Within DFT (LDA), α-Ti2O3(0001) (9.3 Å film) (remark: doubtful: it includes the strain energy of another functional's geometry) is found to have a surface energy per unit area of 1.99 J/m2.